Calculated properties

thermal ALD of Rh on Rh(100) from Rh(EtCp)(chd), then O2, then H2, doses: 10 Pa for 2 s then 100 Pa for 10 s then 100 Pa for 10 s, with 5 s purges, chd: 1,3-cyclohexadiene by a mean-field microkinetic model on r2SCAN+rVV10//rev-vdW-DF2 (worse than guessing on published processes) (remark: this model missed its lab check; the model has no sink for the precursor's carbon, so any that stays limits growth; saturation is unsure, as dense layers rebuild the surface; self-limited growth) -> net Rh loading per cycle at T = 200 °C 0.86 atoms/nm², net Rh loading per cycle at T = 300 °C 2.7 atoms/nm², net Rh loading per cycle at T = 400 °C 2.3 atoms/nm²